Cl_O defect in a-In-Zn-O (In/Zn = 1/5), at an O site originally bonded to Zn at 1.96 Å, Zn at 1.99 Å, Zn at 2.01 Å, Zn at 2.09 Å, Fermi level at the conduction band minimum, against ½Cl2 and ½O2; r2SCAN (remark: a learned potential made the glass; not checked against measurements; one site in one model; the ion has left its site, so it's more like an interstitial near a neutral vacancy; in a larger cell the conduction band may take its electrons; includes a lasting rearrangement of the glass); formation energy in charge state -1 3.57 eV
chlorine interstitial (Cl_i) in a-In-Ga-Zn-O with In:Ga:Zn = 10:1:1, at a site where it rests at charge -1 as a chloride ion, with Cl bonded to In at 2.59 Å, In at 2.82 Å, In at 2.86 Å, In at 2.91 Å, Fermi level at the conduction band minimum, against ½Cl2; HSE06 (remark: a learned potential made the glass; not checked against measurements; one site in one model); formation energy in charge state -1 0.38 eV
CH₂CN on Si-terminated NiSi₂(111); rev-vdW-DF2 (remark: this method missed its lab check); formation energy relative to CH₄(g), NH₃(g) and H₂(g) 2.98 eV
fluorine interstitial in melt-quenched amorphous InGaZnO₄ (270 K/ps), at a site where it rests at charge -1 as a fluoride ion, with F bonded to In at 2.09 Å, Zn at 2.14 Å, In at 2.35 Å, Fermi level at the conduction band minimum, against ½F2; DD-PBE0 (remark: a learned potential made the glass; not checked against measurements; one site in one model); formation energy in charge state -1 -3.38 eV
F_O defect in a-In-Ga-O (In/Ga = 1/5), at an O site originally bonded to Ga at 1.85 Å, Ga at 1.85 Å, Ga at 1.89 Å, Fermi level at the conduction band minimum, against ½F2 and ½O2; HSE06 (relaxed in HSE06) (remark: a learned potential made the glass; not checked against measurements; one site in one model; the ion has left its site, so it's more like an interstitial near a neutral vacancy); formation energy in charge state -1 0.75 eV
CCHCHCCCH₂CH₂CO on the (0001) surface of ruthenium; RPBE//rev-vdW-DF2 (remark: the same calculation in rev-vdW-DF2 missed its lab check); formation energy relative to CH₄(g), H₂O(g) and H₂(g) 10.05 eV
molecular O₂ trapped interstitially in an amorphous In/Ga/Zn oxide, In:Ga:Zn = 3:1:1, at a site beside a void where it rests at charge 0 as a triplet O2 molecule, with O bonded to no metal, and O bonded to no metal, Fermi level at the conduction band minimum, against O2 gas; HSE06 (relaxed in HSE06) (remark: a learned potential made the glass; not checked against measurements, and a related check on crystals missed; without dispersion; one site in one model); formation energy in charge state 0 1.08 eV; formation energy in charge state -1 0.36 eV; formation energy in charge state -2 0.22 eV
Ti(NH2)Cp adsorbed on N/Ti-terminated TiN(100); rev-vdW-DF2 (remark: this method missed its lab check); ΔEf [Ti(s), CH₄(g), NH₃(g), H₂(g) reference] 3.18 eV
CH3CH2C(O)CHCHC adsorbed on Rh(211); RPBE//rev-vdW-DF2 (remark: the same calculation in rev-vdW-DF2 missed its lab check); formation energy relative to CH₄(g), H₂O(g) and H₂(g) 7.14 eV
SiFN(CH₃)₂/TiSi₂(021) adsorption system (C49 phase, Si outermost layer, axes ordered a < c < b); r2SCAN+rVV10//rev-vdW-DF2 (remark: the same calculation in rev-vdW-DF2 missed its lab check); formation energy w.r.t. CH₄(g), NH₃(g), SiH₄(g), HF(g) and H₂(g) -0.63 eV
CH₃O adsorbed on the Mo(110) surface precovered with 5.3 × 10^14 Br atoms/cm², 1.12 nm² cell; RPBE//rev-vdW-DF2 (remark: the same calculation in rev-vdW-DF2 missed its lab check on clean surfaces; the layer rearranges into a higher form than its reference, and a lower one may exist); formation energy relative to CH₄(g), H₂O(g) and H₂(g) 0.83 eV; shift in adsorption energy vs. the clean surface (positive if weaker) 0.52 eV
Co(CH2CHCH2)(CO)2 adsorbed on Al/Co-terminated CoAl(110); rev-vdW-DF2 (remark: this method missed its lab check); ΔEf [Co(s), CH₄(g), H₂O(g), H₂(g) reference] 4.35 eV
one F atom replacing one O atom in amorphous In-Ga-Zn oxide (In:Ga:Zn atomic ratio 1:3:2), at an O site originally bonded to Ga at 1.89 Å, Zn at 1.99 Å, Zn at 1.99 Å, Zn at 2.00 Å, Fermi level at the conduction band minimum, against ½F2 and ½O2; r2SCAN (remark: a learned potential made the glass; not checked against measurements; one site in one model); formation energy in charge state +1 -0.77 eV
fluorine interstitial (F_i) in a-In-Ga-Zn-O with In:Ga:Zn = 5:1:3, at a site where it rests at charge -1 as a fluoride ion, with F bonded to In at 2.23 Å, In at 2.23 Å, Zn at 2.38 Å, Fermi level at the conduction band minimum, against ½F2; HISS (remark: a learned potential made the glass; not checked against measurements; one site in one model); formation energy in charge state -1 -3.34 eV
single H atom bound to the Al/Ni-terminated NiAl(110) slab already bearing 8.5 O adatoms per nm², 0.94 nm² cell; rev-vdW-DF2 (remark: this method missed its lab check on clean surfaces); formation energy E_f with respect to gaseous H₂ 0.02 eV; shift in adsorption energy vs. the clean surface (positive if weaker) 0.33 eV
an O vacancy holding one H in amorphous In-Ga-Zn oxide (In:Ga:Zn = 1:2:1), mean over 7 sites with 1 In + 2 Ga around the site, Fermi level at the conduction band minimum, against ½O2 and ½H2; HSE06 (remark: a learned potential made the glass; not checked against measurements); formation energy in charge state +1 3.33 eV
CCHC adsorbed on Al-terminated Al3Ti(110); optB88-vdW//rev-vdW-DF2 (remark: the same calculation in rev-vdW-DF2 missed its lab check); formation energy relative to CH₄(g) and H₂(g) 3.88 eV
CoCl on Si-terminated CoSi₂(111); RPBE//rev-vdW-DF2 (remark: the same calculation in rev-vdW-DF2 missed its lab check); E_form (ref. Co(s), HCl(g), H₂(g)) -0.95 eV
V_O centre in the near-interface region of the Al₂O₃/4H-SiC(0001) system, 5.4 Å into the amorphous Al2O3 from interface 1, the Si face, (0001), of 4H-SiC against Al2O3, at a site bonded to 3 Al, Fermi level at the VBM of 4H-SiC, against O2 molecules; HISS (remark: one site in one model; not checked against measurements); defect formation energy in charge state +1 6.94 eV; defect formation energy in charge state 0 7.20 eV
CH₃NHCH₂ on the (111) surface of iridium; rev-vdW-DF2 (remark: this method missed its lab check); formation energy relative to CH₄(g), NH₃(g) and H₂(g) 0.57 eV
CH₃CH(CH₃)N adsorbate on a Ni/Si-terminated NiSi(010) slab (bulk axes b < a < c); optB88-vdW//rev-vdW-DF2 (remark: the same calculation in rev-vdW-DF2 missed its lab check); formation energy relative to CH₄(g), NH₃(g) and H₂(g) 0.80 eV
IrI2 adsorbed on Al/Ir-terminated IrAl(110); r2SCAN+rVV10//rev-vdW-DF2 (remark: the same calculation in rev-vdW-DF2 missed its lab check); E_form (ref. Ir(s), HI(g), H₂(g)) -2.84 eV
surface-bound SiBr₂CH₃ on silicon-terminated tetragonal WSi₂(112); RPBE//rev-vdW-DF2 (remark: the same calculation in rev-vdW-DF2 missed its lab check; some starts fell apart, so it may be short-lived); ΔE_form (ref. CH₄(g), SiH₄(g), HBr(g), H₂(g)) -1.68 eV
CHCO on the (111) surface of copper; RPBE//rev-vdW-DF2 (remark: the same calculation in rev-vdW-DF2 missed its lab check); formation energy relative to CH₄(g), H₂O(g) and H₂(g) 4.25 eV